Compound & System & Theory & Remark & Result \\
\hline
amorphous SiO$_{2}$ bearing F, in a rearranged configuration & one impact of a neutral 25 eV Kr atom, incident along the normal, on a line that passes 0.56 Å from F 1.4 Å below the top and 0.92 Å from Si 2.3 Å below the top, slab at 0 K, at the moment of the greatest force on the projectile & r2SCAN meta-GGA & not checked against measurements; one trajectory, not a mean; a learned potential made the glass & P.E. w.r.t. the resting slab and a non-interacting projectile 5.81 eV \\
Co substituting for Si at the (211) twin boundary in C11b MoSi2 & one solute atom per 0.85 nm² & DFT (PBEsol) & not checked against measurements & free-surface minus interface segregation energy per solute atom (Rice-Wang, negative = embrittling), with the solute at its as-cleaved surface site 2.17 eV \\
amorphous SiO$_{2}$ sandwiched between TiN(001) electrodes with 1.7 additional O atoms/nm² & O atom (bonded to 1 Si at 1.62 Å, 1 Al at 1.82 Å and 1 Ti at 2.23 Å; bonded to the added Al; 2.2 Å into the amorphous SiO2 from the electrode's outer plane) at Al on N's site (2.0 Å into the amorphous SiO2 from the electrode's outer plane) in a stack & LAK ΔSCF on r2SCAN geometries & atoms' shifts narrowly missed their lab check; one small model of the interface; atoms move off their sites; the shift's zero is unsure by a few tenths of an eV & O 1s core-level shift relative to the mean binding energy 3 to 5.5 Å from the metal in defect-free amorphous SiO$_{2}$ -0.79 eV \\
a-Ga-Zn-O (cation ratio Ga:Zn = 5:1) & O atom (bonded to 2 Ga and 2 Zn; to 2 Ga and 1 Zn without the defect; 3.17 Å from the defect) at an O vacancy with one H 3.9 Å away (charge +1; as H on metal; the missing O was bonded to 3 Ga; the metals nearest to the vacant site are Ga at 1.8 Å, Ga at 2.1 Å, Ga at 2.4 Å, Ga at 2.9 Å and Ga at 3.2 Å) & HSE06 on r2SCAN geometries & such values missed their lab check; a learned potential made the glass & ¹⁷O quadrupole coupling C_Q (eQV_zz/h) 3.82 MHz \\